[r2SCAN] cubic NbN (Fm-3m), in compression along [111], other stresses relaxed (remark: not checked against measurements; in r2SCAN the structure is unstable, or nearly so, even before it's strained; earlier instabilities weren't tested): theoretical compressive strength at the first true-stress peak = 36.5 GPa, compressive strain (L_0 − L)/L_0 at the stress peak = 17.3 %, ideal strength to Young's modulus ratio = 0.198
[PBEsol on HSE06 geometries] layer of SiO2 on top of Si3N4, interstitial O (charge 0; 2.9 Å into the amorphous Si3N4 from the interface; nearest its centre are O at 0.0 Å, Si at 1.6 Å and Si at 1.6 Å) in a stack (remark: atoms' shifts narrowly missed their lab check; one small model of the interface; atoms move off their sites): change in Si 2p binding energy on introducing the defect (initial-state model, single atom, lower in value of 2 kinds of site 1.6 Å from the defect centre) = -0.28 eV, initial-state ΔBE(Si 2p) due to the defect (single atom, higher ΔBE of 2 site types 1.6 Å from defect center) = 0.19 eV, change in N 1s binding energy on introducing the defect (initial-state model, single atom, lower in value of 2 kinds of site 2.6 Å from the defect centre) = -0.20 eV, initial-state ΔBE(N 1s) due to the defect (single atom, higher ΔBE of 2 site types 2.6 Å from defect center) = 1.20 eV, initial-state N 1s binding-energy shift caused by the defect, mean over 2 atoms 2.7 Å from the defect's centre, the 3rd highest in value of 3 sorts there = -0.24 eV, defect-induced N 1s core-level binding energy shift (initial-state approximation, single atom at 2.7 Å from the defect centre, 2nd highest in value of 3 groups there) = -0.14 eV
[r²SCAN on HSE06 geometries] β-Ga2O3 (C2/m), complex of beryllium at the gallium position and sulfur at the oxygen position, charge 0, spin 1/2, on the Ga site with 4 O at a mean 1.84 Å and the O site with 3 Ga at a mean 1.91 Å, about Cs symmetry, nucleus: Ga with 5 O at 1.93 to 2.11 Å and 1 S at 2.32 Å, 2.32 Å from the atom with the most spin, mean of 2 alike (remark: this charge is never the stable one): e²qQ/h for ⁶⁹Ga = -8.53 MHz, ∫(ρ↑ − ρ↓) dV over the atom's Voronoi cell = -0.004 electrons
[DD-PBE0 on r²SCAN geometries] iridium interstitial in amorphous Al2SiO5, charge +2, Fermi level at mid-gap, mean over cells' lowest sites (remark: not checked against measurements; a learned potential made the glass): insertion energy relative to an isolated Ir atom = -2.19 eV